Simulation summary

Q: What does transition-state theory on rev-vdW-DF2//r²SCAN+rVV10 give for the reaction [C4H9O3P]H* + Ru(EtCp)2 → [C4H9O3P]Ru(EtCp)* + EtCpH (Ru(EtCp)2 = bis(ethylcyclopentadienyl)ruthenium) at a full inhibitor layer of butylphosphonic acid (bound by BuPO3H2 → PC4H10O3* + ½ H2; 5.4 per nm²) on bare Cu(111) surface (in-plane cell area 1.48 nm², pressure of the gas 10 Pa) (remark: not checked against measurements; from a constrained structure, not a true saddle; with estimated vibrations)?
A: The log10(k/s⁻¹) from the adsorbed state at 250 °C is -50.1.

Q: What does PBEsol give for randomly placed interstitial H atoms in CoSi in P213 (6.2 per 100 lattice sites)?
A: The mass per unit volume is 6.75 g cm⁻³ and the volume dilatation referred to a perfect lattice of as many sites (uncertain by no less than 0.5 percentage points) is 1.6 %.

Task: estimate the r²SCAN ΔSCF on r²SCAN+rVV10 geometries result for an F atom (bonded to C of the surface; accepting an H bond from O) of reacted XeF2 (split into Xe (with no bond to the surface), F (on Si) and CH3F (with CH3 from the slab, with no bond to the surface)) on α-cristobalite SiO2(101) slab terminated by 2.4 Me3SiO and 2.4 OH groups per nm² of surface (adsorption density 0.61 nm⁻²) (remark: not checked against measurements; one of several forms of this termination; other products may be lower).
Answer: F 1s binding energy shift relative to F bonded to Xe in gas-phase XeF2 0.29 eV, F 1s binding-energy shift excluding final-state relaxation, relative to F bound to Xe in gaseous XeF2 0.08 eV and screening contribution to the F 1s binding energy shift with respect to F bound to Xe in gaseous XeF2 0.21 eV

Q: What does RPBE//r²SCAN+rVV10 give for a neutral Zn atom on Ga's site in H-terminated GaN(0001)-(2×2) with N adatoms (periodic surface cell, 1.05 nm²) (remark: r2SCAN+rVV10 missed its lab check; the polar slab has an unscreened field)?
A: The segregation energy from the fifth atomic layer to the top atomic layer (a covered site) (negative if favourable) is 0.36 eV and the segregation energy from the fifth to the third atomic layer (negative if favorable) is -0.46 eV.

Task: estimate the LAK on r²SCAN geometries result for an O atom (bonded to 4 Zn at 1.93 to 1.98 Å) in non-crystalline Ga-Zn oxide of metal composition Ga:Zn = 1:2 (defect-free, melt-quenched sample 1) (remark: such values missed their lab check; a learned potential made the glass).
Answer: C_Q (e²qQ/h) of ¹⁷O 2.98 MHz

Task: estimate the RPBE//rev-vdW-DF2 result for the step in which adsorbed CH2CHCH2 and adsorbed O react to give adsorbed CH2CHCH and adsorbed OH on Co(0001).
Answer: ETS − EIS, with the reactants adsorbed separately as the initial state 1.15 eV

Task: estimate the HSE06 ΔSCF on r²SCAN+rVV10 geometries result for a surface Al atom (bonded to 4 O; 3.0 Å below the adsorbate-free surface's top heavy atom) beside reacted Hf(NEtMe)4 (turned into C12H33HfN4 (with H from the slab, on O)) on amorphous Al2O3 with 7.2 OH per nm² (coverage 0.45 per nm²) (remark: its lab check passed, but had no case like this; one small patch, and a learned potential made the glass; the surface is metastable, as it has a lower form; its calibration, in a metal, may not carry over; other products may be lower).
Answer: Al 2p3/2 XPS peak position on a binding-energy scale zeroed at the adsorbate-free surface's vacuum level and calibrated with one measured line 79.27 eV

Q: What does PBEsol give for the band of the symmetric C-H stretch of CH3 bonded to N (the lower in wavenumber of 2 such; 2 modes per cell) at the reacting site after the step Ge-H* + Hf(NEtMe)4 → Ge-Hf(NEtMe)3* + HNEtMe on Ge(100)-(2×1), with one H on each dimer atom (1.3 nm² cell) (remark: not checked against measurements; the product may have lower forms)?
A: The per-cell infrared absorption intensity for light polarized normal to the surface is 3.4 km/mol.